{"compound": "CNPTi3", "space_group": "P-3m1", "method": "r2SCAN meta-GGA", "B0 [GPa]": 221}
{"compound": "AgSbV", "space_group": "P4/nmm", "method": "r2SCAN meta-GGA", "B0 [GPa]": 74}
{"compound": "NiScZn3", "space_group": "Pm-3m", "method": "r2SCAN meta-GGA", "B0 [GPa]": 109}
{"compound": "Ag5Sr6Zn", "space_group": "Cmmm", "method": "r2SCAN meta-GGA", "B0 [GPa]": 31}
{"compound": "GaRhTh", "space_group": "P-62m", "method": "r2SCAN meta-GGA", "B0 [GPa]": 127}
{"compound": "AgCaFTe", "space_group": "P4/nmm", "method": "r2SCAN meta-GGA", "B0 [GPa]": 58}
{"compound": "lacunar spinel GaS8Ti4", "method": "r2SCAN meta-GGA", "B0 [GPa]": 70}
{"compound": "GaPd2Sr2", "space_group": "Fdd2", "method": "r2SCAN meta-GGA", "B0 [GPa]": 54}
{"compound": "Sr2ZnF6", "space_group": "P21/c", "method": "r2SCAN meta-GGA", "B0 [GPa]": 44}
{"compound": "HfSiTe4", "space_group": "Cmc21", "method": "r2SCAN+rVV10", "B0 [GPa]": 30}
{"compound": "MgO16Ti8", "space_group": "P1", "method": "r2SCAN+U", "B0 [GPa]": 149}
{"compound": "Mg6PdRh2", "space_group": "P-3m1", "method": "r2SCAN meta-GGA", "B0 [GPa]": 82}
{"compound": "Au2Ca3Sb", "space_group": "P-3m1", "method": "r2SCAN meta-GGA", "B0 [GPa]": 45}
{"compound": "Ag2La8Zn", "space_group": "C2/m", "method": "r2SCAN meta-GGA", "B0 [GPa]": 32}
{"compound": "NaGdMgWO6", "space_group": "P21", "method": "r2SCAN meta-GGA", "B0 [GPa]": 139}
{"compound": "Ca2Mn2O5", "space_group": "Pbam", "method": "r2SCAN+U", "B0 [GPa]": 122}